Simulation summary

Formula, Space group, System, Functional, Remark, Result
Y4PdCu2Zn, #166, -, HSE06 hybrid DFT, -, density of states within about 0.2 eV of the Fermi energy 0.446 states/eV per atom; G_VRH 36.06 GPa; aggregate Young's modulus Y (VRH) 92.61 GPa; stiffness matrix element C11 118.9 GPa; stiffness matrix element C12 48.93 GPa; stiffness matrix element C13 46.06 GPa
TiRh6Au2, #71, -, DFT (PBEsol), -, density of states within about 0.2 eV of the Fermi energy 1.162 states/eV per atom
nickel germanide, #216, -, BEEF-vdW, -, density of states within about 0.2 eV of the Fermi energy 0.564 states/eV per atom; mean Fermi speed 7.309 10⁵ m/s; structural energy difference relative to the P213 form 407.0 meV atom⁻¹
UCo4Sn, #216, "+1.5% uniaxial strain along [111], other dimensions held", DFT (PBEsol), -, density of states within about 0.2 eV of the Fermi energy 1.281 states/eV per atom; strain energy Es 2.879 meV atom⁻¹; uniaxial stress σ (positive in tension) 4.394 GPa
TaMn4Au, #216, -, TM, -, density of states within about 0.2 eV of the Fermi energy 1.287 states/eV per atom; spin polarization around the Fermi energy 54.88 %; maximum site-projected spin moment 0.593 μB
Ba2Ga3Al4Ge, #115, +3% biaxial strain in the (001) plane, r2SCAN+SOC, -, "density of states within about 0.2 eV of the Fermi energy 0.249 states/eV per atom; average in-plane normal stress (+ tensile, − compressive) 2.906 GPa"
AgAl, #191, on the lattice of AgIn, DFT-LDA, doubtful, density of states within about 0.2 eV of the Fermi energy 0.391 states/eV per atom
Ti5MoCu4, P4/mmm, -, r2SCAN meta-GGA, -, density of states within about 0.2 eV of the Fermi energy 0.774 states/eV per atom; spin polarization around the Fermi energy -2.46 %; maximum site-projected spin moment 0.772 μB
Fe7Co, #47, -, r2SCAN meta-GGA, -, density of states within about 0.2 eV of the Fermi energy 0.581 states/eV per atom; spin polarization around the Fermi energy -56.57 %; G_VRH 77.35 GPa; aggregate Young's modulus Y (VRH) 203.1 GPa; maximum site-projected spin moment 2.898 μB; polycrystalline Poisson's ratio ν (Hill average) 0.313
V5CoSi2, P-4m2, -, r2SCAN meta-GGA, -, density of states within about 0.2 eV of the Fermi energy 0.723 states/eV per atom
Pt3Cu4, #160, +2% biaxial strain in the (0001) plane, r2SCAN meta-GGA, -, "density of states within about 0.2 eV of the Fermi energy 0.500 states/eV per atom; strain energy Es 11.50 meV atom⁻¹; average in-plane normal stress (+ tensile, − compressive) 6.496 GPa"
Ni2CoSi, #216, -, DFT-LDA, -, density of states within about 0.2 eV of the Fermi energy 1.058 states/eV per atom; mean Fermi speed 1.924 10⁵ m/s
HfNbS4, #10, -, DFT-LDA, -, density of states within about 0.2 eV of the Fermi energy 0.413 states/eV per atom
Zr2NbCo2, Immm, -, DFT (PBEsol), -, density of states within about 0.2 eV of the Fermi energy 0.912 states/eV per atom; G_VRH 44.41 GPa; aggregate Young's modulus Y (VRH) 122.3 GPa; polycrystalline Poisson's ratio ν (Hill average) 0.377; longitudinal sound velocity vl (polycrystalline) 5.327 km s⁻¹; S-wave velocity of the polycrystalline material 2.364 km s⁻¹
Zr2Nb2Ge3, #12, +0.75% biaxial strain in the (001) plane, HISS+SOC, -, density of states within about 0.2 eV of the Fermi energy 0.323 states/eV per atom
MgRuGa, Cmcm, -, optB88-vdW, -, density of states within about 0.2 eV of the Fermi energy 0.440 states/eV per atom
WPtS3Se, #6, -, DFT-LDA, -, density of states within about 0.2 eV of the Fermi energy 0.408 states/eV per atom
MnFeCo3Pd3, #99, on the lattice of MnFeCo3Ni3, SCAN, -, density of states within about 0.2 eV of the Fermi energy 0.623 states/eV per atom; spin polarization around the Fermi energy -13.12 %; maximum site-projected spin moment 3.180 μB
Ca2Ir2Pb, Immm, on the lattice of Ca2Ir2Al, DFT-LDA, -, density of states within about 0.2 eV of the Fermi energy 0.436 states/eV per atom
Zr6PtSn, #200, -, HSE06 hybrid DFT, -, density of states within about 0.2 eV of the Fermi energy 0.792 states/eV per atom
Mg2PdAl, P4/mmm, -3.6% uniaxial strain along [100], LAK, -, density of states within about 0.2 eV of the Fermi energy 0.311 states/eV per atom; mean Fermi speed 9.682 10⁵ m/s; strain energy Es 1.535 meV atom⁻¹; uniaxial stress σ (positive in tension) -0.628 GPa
PtPd2Zn6, #12, -2.25% biaxial strain in the (001) plane, DFT (PBEsol), -, "density of states within about 0.2 eV of the Fermi energy 0.265 states/eV per atom; strain energy Es 4.717 meV atom⁻¹; average in-plane normal stress (+ tensile, − compressive) -2.592 GPa"
La4NiPdN4, #65, -, DFT (PBEsol), -, density of states within about 0.2 eV of the Fermi energy 0.215 states/eV per atom
Ni4Cu2InGa, #139, on the lattice of Pt4Cu2InGa, rev-vdW-DF2, -, density of states within about 0.2 eV of the Fermi energy 0.423 states/eV per atom; maximum site-projected spin moment 0.000 μB
V2Cu3, #139, -, r2SCAN meta-GGA, "doubtful: the average over energy may be far from the value at the Fermi level itself, and can even change the other way", density of states within about 0.2 eV of the Fermi energy 0.906 states/eV per atom
TaMo, #227, on the lattice of WMo, HSE06 hybrid DFT, -, density of states within about 0.2 eV of the Fermi energy 0.594 states/eV per atom; G_VRH 76.99 GPa; aggregate Young's modulus Y (VRH) 213.0 GPa; stiffness matrix element C11 468.0 GPa; stiffness matrix element C12 223.6 GPa; stiffness matrix element C44 56.00 GPa
HfNb4, #12, on the lattice of TiNb4, HSE06 hybrid DFT, -, density of states within about 0.2 eV of the Fermi energy 1.006 states/eV per atom
La3RhS2, I4/mmm, -, HSE06 hybrid DFT, doubtful, density of states within about 0.2 eV of the Fermi energy 0.601 states/eV per atom
Co7Au, #225, on the lattice of Co7Cu, WC, -, density of states within about 0.2 eV of the Fermi energy 1.139 states/eV per atom; spin polarization around the Fermi energy -75.92 %; maximum site-projected spin moment 1.660 μB
Pt2Al3, #164, +1.2% uniaxial strain along [0001], WC, -, density of states within about 0.2 eV of the Fermi energy 0.171 states/eV per atom
In2ZnN, Cmcm, -3% uniaxial strain along [100], N12, -, density of states within about 0.2 eV of the Fermi energy 0.225 states/eV per atom
In2AlSb3, I4/mmm, +3% uniaxial strain along [110], OFR2, -, density of states within about 0.2 eV of the Fermi energy 0.609 states/eV per atom